First-principles data

Formula; Symmetry; System; Theory; Remark; Result
TaSe2; -; nanosheet, two layers, parallel, Se over Ta; LDA; -; density of states within about 0.2 eV of the Fermi level 0.590 states/eV per atom
K2Na2PoTe; P4mm; 1 + 1 superlattice; PBEsol+D3; doubtful; hole mass (harmonic mean over directions) 0.551 m_e
Cu4Sn2BiSb; P-6m2; 2 + 2 superlattice; r²SCAN; -; volume 19.5 Å³/atom
MoNi3Cu4; P-4m2; -; BLYP; -; net moment 0.00 μB/atom
LaPtGe2; Cmcm; -; mBEEF; doubtful: it includes the strain energy of another functional's geometry; energy of formation -1.06 eV/atom
Pd4TeS; P-6m2; 1 + 1 superlattice; r2SCAN+rVV10; -; density of states within about 0.4 eV of the Fermi level 0.534 states/eV per atom
MgZnSn2Sb4; P222_1; 2 + 2 superlattice; SevenNet-0 (machine-learned potential); -; "shear modulus (Hill average) 9.08 GPa; Young's modulus (Hill average) 25.36 GPa; Poisson's ratio (Hill average) 0.397; longitudinal speed of sound in a polycrystal 3.277 km/s; transverse speed of sound in a polycrystal 1.357 km/s; elastic Debye temperature 140.7 K"
GaSe; -; sheet; HSE06+D3; -; computed band gap 2.78 eV
NaLiB2C2; P-3m1; 1 + 1 superlattice; mBJ; -; computed band gap 2.11 eV
HfNbMn2; P4/mmm; -; PET-OMat-S (machine-learned potential); -; volume 15.1 Å³/atom
Pt10SnPb; Pmmm; 1 + 1 superlattice; optB86b-vdW; doubtful: it includes the strain energy of another functional's geometry; energy of formation -0.11 eV/atom
Co2PtAl3; P4/mmm; -; SevenNet-0 (machine-learned potential); doubtful: it relaxed to a cell whose proportions differ from the given one's by over 8%; "elastic constant C44 56.32 GPa; highest zone-centre vibration of the computed cell 327.8 cm⁻¹; Poisson's ratio (Hill average) 0.396; longitudinal speed of sound in a polycrystal 5.207 km/s; transverse speed of sound in a polycrystal 2.157 km/s; elastic Debye temperature 311.4 K"
TiZnGa; P63/mmc; -; PBEsol+DMFT; -; computed band gap 0.00 eV
Zn2SnPbPBi2Sb; P1; 1 + 1 superlattice; SCAN+rVV10; -; density of states within about 0.4 eV of the Fermi level 0.169 states/eV per atom
Hg2Mg4S2Te3Se; Cm; -; r²SCAN; -; hole mass (harmonic mean over directions) 0.248 m_e
Nb4Cr2IrRh; P4/mmm; 1 + 1 superlattice; BLYP; -; computed band gap 0.00 eV
LaPrS2Cl2; P4mm; 1 + 1 superlattice; M06-SX; -; largest spin moment on one atom 1.906 μB
AgScS2; I-42d; -; TASK; -; mean electron mass 1.12 m_e
SbAs5; Cm; -; r²SCAN; doubtful: it includes the strain energy of another functional's geometry; energy of formation 0.03 eV/atom
SiGe3C; Imm2; -; r²SCAN; -; energy of formation 0.36 eV/atom
Nb6TlIn; P-4m2; 2 + 2 superlattice; SevenNet-0 (machine-learned potential); -; energy of formation 0.11 eV/atom
LaTaFeSn2; Cmme; 1 + 1 superlattice; SevenNet-l3i5 (machine-learned potential); -; energy of formation -0.17 eV/atom
BaSrCd2Bi2H2; P4mm; 1 + 1 superlattice; HSE06; -; median energy of the optical transitions 3.371 eV
Gd2B3C2; Cmmm; -; mBEEF; -; net moment 2.07 μB/atom